First-principles data

hafnium nitride Hf5N2 (C2/c, monoclinic), Bi as a dilute alloying solute / DFT (r2SCAN) / solution enthalpy ΔH_sol of bismuth 1.91 eV / solution enthalpy ΔH_sol of Bi at the solid solubility limit 2.30 eV / change in supercell volume due to one Bi atom 3.9 Å^3